DFT-r2SCAN run on B2 ZnRh finished: Re εr at 633 nm wavelength = -0.68, Im(ε) at 633 nm = 9.6
r2SCAN+rVV10 run on Cs₂Se₂Cl (C2/m) finished: Re εr at 633 nm wavelength = 1.6, Im(ε) at 633 nm = 2.6
DFT-r2SCAN run on Ga₂Ni₄La₂Sr (C2/m) finished: Re εr at 633 nm wavelength = -1.2, Im(ε) at 633 nm = 18
DFT-r2SCAN run on ScRhPtGa (I-4m2) finished: Re εr at 633 nm wavelength = 4.5, Im(ε) at 633 nm = 19
DFT-r2SCAN run on Ga₂Pd₄Y (P4₂/mnm) finished: Re εr at 633 nm wavelength = -7.6, Im(ε) at 633 nm = 20
DFT-r2SCAN run on Sr2Ni4GeAs3 (P-4m2) finished: Re εr at 633 nm wavelength = -4.7, Im(ε) at 633 nm = 9.8
DFT-r2SCAN run on Hf₃Se₄ (C2/m) finished: Re εr at 633 nm wavelength = 1.3, Im(ε) at 633 nm = 4.5
DFT-r2SCAN run on Cu₂RhLa (Pmmn) finished: Re εr at 633 nm wavelength = 0.40, Im(ε) at 633 nm = 19
DFT-r2SCAN run on Ir₄La₂GeAs₃ (P-4m2) finished: Re εr at 633 nm wavelength = 3.4, Im(ε) at 633 nm = 15
DFT-r2SCAN run on SrRhIrAs2 (I-4m2) finished: Re εr at 633 nm wavelength = 4.5, Im(ε) at 633 nm = 11
DFT-r2SCAN run on AuMoTi₂ (P4/mmm) finished: Re εr at 633 nm wavelength = 9.7, Im(ε) at 633 nm = 32
DFT-r2SCAN run on L21 SnCrRu₂ finished: Re εr at 633 nm wavelength = 18, Im(ε) at 633 nm = 37
r2SCAN+rVV10 run on Bi₃Ag (Imm2) finished: Re εr at 633 nm wavelength = -14, Im(ε) at 633 nm = 24
DFT-r2SCAN run on Sn₄AuBa (Cmcm) finished: Re εr at 633 nm wavelength = -5.2, Im(ε) at 633 nm = 26
DFT-r2SCAN run on InAg₃Sc (Cmcm) finished: Re εr at 633 nm wavelength = -4.9, Im(ε) at 633 nm = 17
DFT-r2SCAN run on Ba4ScNb3O12 (Im-3m) finished: Re εr at 633 nm wavelength = 1.9, Im(ε) at 633 nm = 0.35
DFT-r2SCAN run on La3ZnIn2 (P4/mmm) finished: Re εr at 633 nm wavelength = -1.5, Im(ε) at 633 nm = 24
DFT-r2SCAN run on MnAgOTe (P4/nmm) finished: Re εr at 633 nm wavelength = 3.9, Im(ε) at 633 nm = 0.86
DFT-r2SCAN run on Ti₂HfSi (Cmcm) finished: Re εr at 633 nm wavelength = -3.2, Im(ε) at 633 nm = 19
DFT-r2SCAN run on NbRh2Au (Pmmn) finished: Re εr at 633 nm wavelength = 7.6, Im(ε) at 633 nm = 32
DFT-r2SCAN run on InNbTi₂ (P4/mmm) finished: Re εr at 633 nm wavelength = 6.0, Im(ε) at 633 nm = 26
DFT-r2SCAN run on ReZnSr₂O₆ (I4/m) finished: Re εr at 633 nm wavelength = 5.3, Im(ε) at 633 nm = 0.01
DFT-r2SCAN run on Ni₅ZrSi (P4/mmm) finished: Re εr at 633 nm wavelength = -1.5, Im(ε) at 633 nm = 35
DFT-r2SCAN run on IrRh₂ (I4/mmm) finished: Re εr at 633 nm wavelength = -35, Im(ε) at 633 nm = 39